## bcc Ta, at 2 GPa
DFT (PBEsol) results
average DOS within approximately ±0.2 eV of the Fermi level: 1.292 states/eV per atom
mean magnitude of the group velocity on the Fermi surface: 6.197 10⁵ m/s
m.p.: 3112 K
measured: Ta (Im-3m) at ambient pressure: melting point = 3269 K (approximate)

## Pb2SSe (R-3m, no. 166), +1% biaxial strain in the (11-20) plane
PET-OMAD-S (machine-learned potential) results
remark: without LO-TO splitting
highest-frequency Γ mode without LO–TO splitting: 177 cm⁻¹

## ZrTiSe2Te2 (Pm, no. 6)
PBE+D3(BJ) results
remark: doubtful
average DOS within approximately ±0.2 eV of the Fermi level: 0.316 states/eV per atom

## Fe2Cr2C (P4/mmm, no. 123), +2% uniaxial strain along [001], other dimensions held
DFT-LDA results
remark: doubtful: the average over energy may be far from the value at the Fermi level itself, and can even change the other way
average DOS within approximately ±0.2 eV of the Fermi level: 0.908 states/eV per atom